{"compound": "Re", "space_group": "P63/mmc", "system": "O trapped at a vacancy, O next to 3 Re", "method": "PBEsol on rescaled r²SCAN geometries", "remark": "not checked against measurements", "binding energy of interstitial O to the vacancy (positive if they attract, without zero-point energy) [eV]": 2.28, "binding energy of interstitial O to the vacancy (positive if they attract, with zero-point energy from r2SCAN) [eV]": 2.32}